{"formula": "TiTaNb2Mo4", "sg": "R-3m", "xc": "PBEsol", "lowest zone-center optical phonon frequency (negative if imaginary) [cm⁻¹]": 128.4, "basal-plane ρe-ph at 300 K [micro-ohm cm]": 10.40, "phonon-limited resistivity along the c axis at 300 K [micro-ohm cm]": 10.23, "e-ph coupling constant": 0.508, "electronic MFP λe (T = 300 K) [nm]": 7.251}
{"formula": "KRbMg3GeP4", "sg": "P2", "case": "+2.4% strain along [001], no Poisson relaxation", "xc": "r2SCAN", "lowest zone-center optical phonon frequency (negative if imaginary) [cm⁻¹]": 46.81}